Computed values

formula; space group; theory; result
SnNbSr₂O₆; I4/m; DFT (PBEsol); "D_calc 5.867 g/cm3; average nearest-neighbor distance 2.128 angstrom; cell length a 5.722 angstrom; cell parameter along the c axis 8.347 angstrom; mean bond length between the Nb site and its 6 nearest neighbours 1.996 angstrom"
SnZnAg₂O₄; P-3m1; DFT (PBEsol); "D_calc 6.959 g/cm3; average nearest-neighbor distance 2.063 angstrom; cell length a 3.190 angstrom; cell parameter along the c axis 12.56 angstrom; mean bond length between the Ag site and its 2 nearest neighbours 2.104 angstrom"